compound & space group & functional & result \\
\hline
NiCr3O6 & Pc & r2SCAN+U & maximum atomic magnetic moment μ$_{max}$ 2.34 μ_B; energy advantage of parallel spin alignment over the best alternative arrangement -12 meV per magnetic atom \\
Mn$_{3}$Cu$_{3}$GaGe & Amm2 & r²SCAN & maximum atomic magnetic moment μ$_{max}$ 3.64 μ_B; μ_0M_s 0.00 T; magnitude of the spin polarization at the Fermi level 0.00 %; energy advantage of parallel spin alignment over the best alternative arrangement -66 meV per magnetic atom \\
Sn$_{2}$VO$_{4}$F & P2$_{1}$/c & r2SCAN+rVV10 & maximum atomic magnetic moment μ$_{max}$ 1.44 μ_B; energy advantage of parallel spin alignment over the best alternative arrangement -1 meV per magnetic atom \\
TiNb$_{2}$S$_{4}$ & Pmma & r2SCAN+rVV10 & maximum atomic magnetic moment μ$_{max}$ 1.09 μ_B; μ_0M_s 0.00 T; energy advantage of parallel spin alignment over the best alternative arrangement -49 meV per magnetic atom \\
Nb$_{2}$VS$_{4}$ & Pmma & r2SCAN+rVV10 & maximum atomic magnetic moment μ$_{max}$ 2.34 μ_B; μ_0M_s 0.00 T; energy advantage of parallel spin alignment over the best alternative arrangement -79 meV per magnetic atom \\
Cu$_{2}$Ni$_{2}$O$_{5}$ & C2/c & r2SCAN+U & maximum atomic magnetic moment μ$_{max}$ 1.61 μ_B; μ_0M_s 0.00 T; energy advantage of parallel spin alignment over the best alternative arrangement -38.7 meV per magnetic atom \\
LiBa$_{4}$YIr$_{2}$O$_{12}$ & R$\bar{3}$m & r²SCAN & maximum atomic magnetic moment μ$_{max}$ 1.11 μ_B; μ_0M_s 0.00 T; energy advantage of parallel spin alignment over the best alternative arrangement -58 meV per magnetic atom \\
Co$_{5}$Ni$_{2}$ & C2/m & r²SCAN & maximum atomic magnetic moment μ$_{max}$ 1.98 μ_B; μ_0M_s 1.65 T; magnitude of the spin polarization at the Fermi level 67 %; energy advantage of parallel spin alignment over the best alternative arrangement 109 meV per magnetic atom \\